Calculated properties

At the r²SCAN level, V_Hf^× (next to 2 C and 4 N) in monoclinic ZrHf3C2N2 in #12 (32-atom cell) shows a mean outward shift of the defect site's first shell of neighbours of 0.138 Å and a largest shift of a host atom of 0.161 Å. At the r²SCAN level, Mg_Mn in rhombohedral Al3MnLa in #166 (1 in 7) shows a substitution energy of 2.7 eV. At the GGA-PBEsol level, Ag substituting for Zn in Y2CuZnAs2O2 in P-4m2 (1 in 4) (remark: doubtful) shows a substitution energy of 0.9 eV. According to PET-OMat-S (machine-learned potential), V_Au^× in trigonal AuSrSi in #156 (54-atom cell, from the pure elements) has a formation energy of 2.1 eV. At the r²SCAN level, Sb_Te (next to 2 Nb and 1 V) in a sheet of VNb3Te8 (4.17% Sb) (remark: not the ground state; doubtful: the cells may differ in a second way, such as a distortion that only some of them made, so their differences needn't come from the stated change) shows a height between the outermost atoms of 3.716 Å, a mean distance from the doped site to its 3 nearest neighbours of 2.831 Å and a change in area per atom of -0.706 %. At the LDA level, a (010) slab of monoclinic Hg3SSe2 in #9 (19.3 Å film) (remark: doubtful: it includes the strain energy of another functional's geometry) shows a surface energy of 0.3 J/m2. According to HSE, trigonal SnFe2SrBa2O9 in #164 has a formation energy of -2.1 eV/atom. According to HSEsol, Au_In in D022 InPd3 (1 in 8) has a density of states within about 0.4 eV of the Fermi level of 0.371 states/eV per atom. At the optB88-vdW level, hexagonal Ga5InSr5 in #187 shows a density of states within about 0.4 eV of the Fermi level of 0.556 states/eV per atom. At the rMS-RPBEl level, Al_In^× (site 3 of 4) in trigonal AlIn2P2As in #156 (48-atom cell, from the pure elements) (remark: doubtful: it includes the strain energy of another functional's geometry) shows a formation energy of -0.9 eV. At the r²SCAN level, Ge substituting for Al in NbCo3Al2 in P4/mmm (1 in 8) shows a density of states within about 0.4 eV of the Fermi level of 0.477 states/eV per atom. According to r²SCAN+SOC, a neutral Ta vacancy in TaPt2 in Immm (27-atom cell, Ta-rich) has a formation energy of 3.5 eV.